{"formula": "AgErPb", "sg": "P-62m, hexagonal", "xc": "hybrid DFT (HSE06)", "undoped carriers of each sign (300 K) [per cm³]": 2.3e+20, "undoped carriers of each sign (600 K) [per cm³]": 2.7e+20, "undoped carriers of each sign (900 K) [per cm³]": 3.3e+20}
{"formula": "AgCaSe3Y", "sg": "P21/m, monoclinic", "xc": "r2SCAN with spin–orbit coupling", "remark": "The undoped crystal's own electrons and holes change the coefficient by 10 μV/K or more up to 10¹⁸ per cm³ at 900 K, and the second set's often at heavier doping and lower temperature too. Those values hang on the gap, and on giving electrons and holes the same relaxation time. r2SCAN usually makes a gap too narrow. HSE06 gives these bands a gap of 1.52 eV", "undoped carriers of each sign (600 K) [per cm³]": 1.9e+15, "undoped carriers of each sign (900 K) [per cm³]": 1.1e+17}
{"formula": "K2Pb2O3", "sg": "I213", "xc": "r2SCAN with spin–orbit coupling", "undoped carriers of each sign (900 K) [per cm³]": 5.4e+15}
{"formula": "BCuSSe", "sg": "I212121, orthorhombic", "xc": "r2SCAN with spin–orbit coupling", "undoped carriers of each sign (900 K) [per cm³]": 1.8e+15}
{"formula": "Cu3S3TeV", "sg": "R3m, rhombohedral", "xc": "HSE06 with spin–orbit coupling", "undoped carriers of each sign (900 K) [per cm³]": 1.9e+16}
{"formula": "BaAs2P", "sg": "C2/m", "xc": "HSE06 with spin–orbit coupling", "undoped carriers of each sign (600 K) [per cm³]": 8.5e+15, "undoped carriers of each sign (900 K) [per cm³]": 3.1e+17}
{"formula": "Bi3O3S", "sg": "R-3, rhombohedral", "xc": "r2SCAN with spin–orbit coupling", "remark": "The undoped crystal's own electrons and holes change the coefficient by 10 μV/K or more up to 10²¹ per cm³ at 300 K, up to 10²¹ at 600 K and up to 10²¹ at 900 K, and the second set's often at heavier doping and lower temperature too. Those values hang on the overlap, and on giving electrons and holes the same relaxation time. r2SCAN can close a real gap. HSE06 gives these bands no gap", "undoped carriers of each sign (300 K) [per cm³]": 5.3e+20, "undoped carriers of each sign (600 K) [per cm³]": 7.1e+20, "undoped carriers of each sign (900 K) [per cm³]": 9.2e+20}
{"formula": "wurtzstannite Cu2Se4SiZn", "xc": "r2SCAN with spin–orbit coupling", "remark": "The undoped crystal's own electrons and holes change the coefficient by 10 μV/K or more up to 10¹⁸ per cm³ at 900 K, and the second set's often at heavier doping and lower temperature too. Those values hang on the gap, and on giving electrons and holes the same relaxation time. r2SCAN usually makes a gap too narrow. HSE06 gives these bands a gap of 1.64 eV", "undoped carriers of each sign (600 K) [per cm³]": 3e+15, "undoped carriers of each sign (900 K) [per cm³]": 1.2e+17}